Formula & Space group & Case & Theory & Remark & Result & expt. \\
\hline
monoclinic TiZrSi2 & C2/m, monoclinic & - & r²SCAN & - & theoretical density 4.959 g/cm^3; mean nearest-neighbor separation 2.697 Å; a-axis length 5.835 Å; b-axis length 7.700 Å; cell length c 2.955 Å; lattice angle β of the conventional cell 99.95 deg & - \\
rhombohedral Ta2Nb3Mn & R-3m, rhombohedral & - & r²SCAN & doubtful & theoretical density 11.18 g/cm^3 & - \\
monoclinic Mg2Zn2S3O & Cm, monoclinic & - & r²SCAN & - & theoretical density 3.302 g/cm^3; mean nearest-neighbor separation 2.155 Å; a-axis length 12.60 Å; b-axis length 3.758 Å; cell length c 6.357 Å; lattice angle β of the conventional cell 102.9 deg & - \\
monoclinic PtCo4Pd & P2/m, monoclinic & - & r²SCAN & - & theoretical density 11.94 g/cm^3; mean nearest-neighbor separation 2.475 Å; a-axis length 4.548 Å; b-axis length 2.629 Å; cell length c 6.249 Å; lattice angle β of the conventional cell 90.01 deg & - \\
ScAgSnS3 & Cmc21 & - & HSE & - & theoretical density 4.405 g/cm^3; mean nearest-neighbor separation 2.496 Å; a-axis length 3.748 Å; b-axis length 14.48 Å; cell length c 10.21 Å; mean nearest-neighbour (NN) distance of silver for a coordination number of 4 2.749 Å & - \\
Zn & Fm-3m & - & r²SCAN & - & theoretical density 7.571 g/cm^3; mean nearest-neighbor separation 2.727 Å; a-axis length 3.857 Å; mean Zn-site bond distance (CN = 12) 2.727 Å & Zn (P63/mmc): density 7130 kg/m³, or 7.13 g/cm³ (293 K) \\
MgSc3FeCo & I4/mmm & - & r²SCAN & - & theoretical density 4.264 g/cm^3; mean nearest-neighbor separation 2.735 Å; a-axis length 4.431 Å; cell length c 21.74 Å; mean nearest-neighbour (NN) distance of cobalt for a coordination number of 8 2.687 Å; mean nearest-neighbour (NN) distance of iron for a coordination number of 8 2.688 Å & - \\
NaCl-type SrO & - & biaxially strained by +1.6% in the (001) plane & r²SCAN & - & theoretical density 4.894 g/cm^3; mean nearest-neighbor separation 2.559 Å; shortest O nearest-neighbour distance 2.559 Å; longest O–neighbour distance in the first coordination sphere 2.621 Å; strain along the (001) plane normal -0.823 % & unstrained SrO (cubic, Fm-3m): density 4.99 g/cm³ (single crystal, 300 K) \\
cubic Y3MgPt4Sb4 & P-43m, cubic & - & r²SCAN & - & theoretical density 9.300 g/cm^3; mean nearest-neighbor separation 2.805 Å; a-axis length 6.528 Å; mean nearest-neighbour (NN) distance of magnesium for a coordination number of 4 2.761 Å; mean nearest-neighbour (NN) distance of yttrium for a coordination number of 4 2.849 Å & - \\
ZrMoN & Pmn21 & - & r²SCAN & - & theoretical density 8.091 g/cm^3; mean nearest-neighbor separation 2.146 Å; a-axis length 3.095 Å; b-axis length 5.391 Å; cell length c 4.950 Å; mean Zr-site bond distance (CN = 3) 2.235 Å & - \\
rhombohedral RbZnCdBO3Cl2 & R3, rhombohedral & - & HSE & - & theoretical density 3.034 g/cm^3; mean nearest-neighbor separation 1.964 Å; a-axis length 5.108 Å; cell length c 28.56 Å; mean nearest-neighbour (NN) distance of zinc for a coordination number of 3 1.953 Å; mean nearest-neighbour (NN) distance of cadmium for a coordination number of 3 2.178 Å & - \\
orthorhombic Ba2Ni3Ga & Pmm2, orthorhombic & - & GGA-PBEsol & - & theoretical density 6.425 g/cm^3; mean nearest-neighbor separation 2.633 Å; a-axis length 4.052 Å; b-axis length 4.652 Å; cell length c 7.137 Å; mean Ni-site bond distance (CN = 3) 2.346 Å & - \\